DFT results

monoclinic Ag2SnF7 (C2/c) by r2SCAN and HSE06 => ε_s 13
tetragonal CeMg2H7 (P41212), temperature: 300 K by r²SCAN => median heat-carrier MFP 54 nm, median group velocity of heat-carrying phonons 3.1 km s⁻¹, median lifetime of the phonons responsible for heat conduction 16 ps
cubic Ti3NbN4 (Pm-3m) by r²SCAN => unscreened plasma energy ħω_pl 8.4 eV, root-mean-square Fermi velocity 0.78 ×10⁶ m/s, ω_log 25 meV, α²F(ω)/ω-weighted RMS phonon energy 33 meV, electron-phonon coupling constant λ times mean square phonon energy 1300 meV², phonon energy at 50% of the integrated e-ph coupling strength λ 22 meV
Ge2S5 (P-1), at 300 K by r2SCAN+rVV10 => lattice contribution to the thermal conductivity along a within one grain of size 100 nm 1.0 W/(m·K), lattice thermal conductivity along the b axis within a single 100 nm grain 0.57 W/(m·K), c-axis κ_ph within one 100 nm crystallite 0.63 W/(m·K)